DFT results

formula, space group, system, theory, ρ_calc [g/cm3], crystal binding energy relative to isolated atoms [eV per atom]
InGa2Se3S, Cc, no spin, r²SCAN+rVV10, 4.81, 3.51